{"compound": "BeCsCuS2", "space_group": "Cmme", "system": "gallium at the beryllium position, on 1 of 8 sublattice sites", "method": "HSE06", "remark": "doubtful: it includes the strain energy of another functional's geometry", "substitutional energy [eV]": 2.4}
{"compound": "Ag3S8Zr3", "space_group": "R-3m", "system": "lithium at the silver position (6-fold site), on 1 of 6 sublattice sites", "method": "r2SCAN+SOC", "substitutional energy [eV]": -2.3}
{"compound": "Fe3Pd13", "space_group": "Amm2", "system": "silver at the palladium position (site 3 of 7), on 1 of 26 sublattice sites", "method": "PBEsol", "substitutional energy [eV]": 0.2}
{"compound": "GaNi3Zn3", "space_group": "R-3m", "system": "mercury at the gallium position, on 1 of 4 sublattice sites", "method": "SCAN+rVV10", "remark": "doubtful: it includes the strain energy of another functional's geometry", "substitutional energy [eV]": 1.2}
{"compound": "HfS2Se2Sn", "space_group": "P-3m1", "system": "gallium at the tin position, on 1 of 4 sublattice sites", "method": "HSE06+D3(BJ)", "remark": "doubtful: it includes the strain energy of another functional's geometry", "substitutional energy [eV]": 0.8}
{"compound": "Co2InU2", "space_group": "P4/mbm", "system": "zirconium at the uranium position, on 1 of 12 sublattice sites", "method": "PBEsol", "substitutional energy [eV]": -1.3}
{"compound": "Hf2NbS8Zr", "space_group": "P-3m1", "system": "phosphorus at the sulfur position (site 1 of 4), on 1 of 24 sublattice sites", "method": "r2SCAN+D3(BJ)", "substitutional energy [eV]": 2.9}
{"compound": "hexagonal ZrO", "space_group": "P-62m", "system": "Rh substituting for Zr (6-fold site), 1 in 18", "method": "SCAN+rVV10", "remark": "doubtful: it includes the strain energy of another functional's geometry", "substitutional energy [eV]": 5.3}
{"compound": "Al2In5Sb7", "space_group": "Imm2", "system": "silicon at the antimony position (site 3 of 4), on 1 of 14 sublattice sites", "method": "r2SCAN", "substitutional energy [eV]": 1.2}
{"compound": "ilmenite LN", "system": "phosphorus at the oxygen position, on 1 of 24 sublattice sites", "method": "HSE06", "substitutional energy [eV]": 6.4}
{"compound": "HMnNiO3", "space_group": "Cmc21", "system": "Ag substituting for Mn, 1 in 4", "method": "HSE06", "substitutional energy [eV]": 5.5}
{"compound": "trirutile magnesium ditantalate", "system": "germanium at the tantalum position, on 1 of 8 sublattice sites", "method": "r2SCAN", "substitutional energy [eV]": 7.1}
{"compound": "body-centered cubic tantalum metal", "system": "cobalt on a lattice site, on 1 of 32 sublattice sites", "method": "optB88-vdW", "remark": "doubtful: it includes the strain energy of another functional's geometry", "substitutional energy [eV]": 0.0}
{"compound": "CdS7Zn6", "space_group": "R3m", "system": "bismuth at the zinc position (site 2 of 6), on 1 of 18 sublattice sites", "method": "PBEsol", "substitutional energy [eV]": 3.0}
{"compound": "AsAuC2Ta4", "space_group": "P-6m2", "system": "antimony at the arsenic position, on 1 of 4 sublattice sites", "method": "r2SCAN+SOC", "substitutional energy [eV]": 1.8}
{"compound": "tetragonal strontium hafnium oxide", "system": "iridium at the strontium position, on 1 of 6 sublattice sites", "method": "HSE06", "remark": "doubtful: it includes the strain energy of another functional's geometry", "substitutional energy [eV]": 10.4}
{"compound": "Ag3Sr2Zn", "space_group": "Fmmm", "system": "hafnium at the strontium position (next to 8 Ag and 4 Zn), on 1 of 12 sublattice sites", "method": "HSE06", "substitutional energy [eV]": 2.1}
{"compound": "4H-SnS2", "space_group": "P63mc", "system": "Pt substituting for Sn, 1 in 8", "method": "rVV10", "substitutional energy [eV]": -0.1}
{"compound": "MgO6Pt3", "space_group": "Cmmm", "system": "scandium at the magnesium position, on 1 of 4 sublattice sites", "method": "r2SCAN+rVV10", "substitutional energy [eV]": -1.9}
{"compound": "BaLaAgS3", "space_group": "Cmcm", "system": "Cl substituting for S (5-fold site), 1 in 18", "method": "r2SCAN+SOC", "remark": "doubtful: it includes the strain energy of another functional's geometry", "substitutional energy [eV]": 0.5}
{"compound": "IrLa2Ni3Sn4", "space_group": "C222", "system": "aluminum at the tin position (site 2 of 3), on 1 of 12 sublattice sites", "method": "PBEsol", "substitutional energy [eV]": 0.0}
{"compound": "YWN2", "space_group": "Pnma", "system": "O substituting for N (next to 3 W and 3 Y), 1 in 16", "method": "LDA", "remark": "doubtful: it includes the strain energy of another functional's geometry", "substitutional energy [eV]": -1.7}
{"compound": "ordered In0.5Ga0.25Al0.25Sb", "space_group": "P-4m2", "system": "cadmium at the indium position (site 2 of 3), on 1 of 8 sublattice sites", "method": "LDA", "remark": "doubtful: it includes the strain energy of another functional's geometry", "substitutional energy [eV]": 0.5}
{"compound": "TaSi2 (tantalum disilicide)", "space_group": "P3112", "system": "manganese at the tantalum position, on 1 of 9 sublattice sites", "method": "r2SCAN+rVV10", "remark": "doubtful: it includes the strain energy of another functional's geometry", "substitutional energy [eV]": 1.7}
{"compound": "AgMgZn", "space_group": "P-6m2", "system": "cadmium at the zinc position, on 1 of 12 sublattice sites", "method": "r2SCAN", "substitutional energy [eV]": 0.1}
{"compound": "Ruddlesden-Popper Ba2O4Zr", "space_group": "I4/mmm", "system": "gold at the zirconium position, on 1 of 5 sublattice sites", "method": "r2SCAN", "remark": "doubtful", "substitutional energy [eV]": 11.5}
{"compound": "CdHg2Te3", "space_group": "P3m1", "system": "gold at the mercury position (site 3 of 4), on 1 of 12 sublattice sites", "method": "r2SCAN", "substitutional energy [eV]": 0.7}
{"compound": "ordered InP0.2As0.6Sb0.2", "space_group": "C2", "system": "silicon at the arsenic position (site 2 of 3), on 1 of 9 sublattice sites", "method": "HSE06", "substitutional energy [eV]": 1.9}
{"compound": "ordered Ga0.25Al0.75As", "space_group": "I-42m", "system": "cadmium at the aluminum position (site 1 of 2), on 1 of 12 sublattice sites", "method": "optB88-vdW", "remark": "doubtful: it includes the strain energy of another functional's geometry", "substitutional energy [eV]": 1.7}
{"compound": "Pb3O4 (lead tetroxide)", "space_group": "Pbam", "system": "beryllium at the lead position (site 2 of 2), on 1 of 12 sublattice sites", "method": "PBEsol", "substitutional energy [eV]": -1.7}
{"compound": "NbSe2 (niobium(IV) selenide)", "space_group": "P63/mmc", "system": "bismuth at the niobium position (site 2 of 2), on 1 of 12 sublattice sites", "method": "rVV10", "substitutional energy [eV]": 3.2}
{"compound": "chalcopyrite cadmium germanium diphosphide", "system": "silicon at the phosphorus position, on 1 of 16 sublattice sites", "method": "r2SCAN", "substitutional energy [eV]": 1.6}